Simulation summary

Q: What does r²SCAN give for cubic NaRuWO₆ (sodium ruthenium tungsten oxide) in F4̄3m?
A: The magnetization M is 0.00 Bohr magnetons per atom.